Q: What does LDA give for BaGa2Si2 (P-3m1)?
A: The density of states within about 0.2 eV of the Fermi level is 0.270 states/eV per atom.

Q: What does r2SCAN+SOC give for orthorhombic LaAgPt<sub>2</sub>Tl<sub>2</sub> (Cccm, orthorhombic)?
A: The density of states within about 0.4 eV of the Fermi level is 0.614 states/eV per atom.

Q: What does PBEsol give for monoclinic CsRb<sub>2</sub>Ir<sub>3</sub>Se<sub>6</sub> (Cm, monoclinic) (remark: without LO-TO splitting)?
A: The highest zone-center phonon is 225 cm⁻¹.

Q: What does MS0 give for Li2In2S3Se (C2)?
A: The hole mass (harmonic mean over directions) is 0.660 m_e.